Simulation summary

compound; space group; system; method; density of electronic states g(E) within roughly 0.2 eV on either side of the Fermi level [states/eV per atom]
HfTa3C2As2(11-20) surface; P3m1, No. 156; film 8.3 angstroms in thickness; PBEsol; 0.480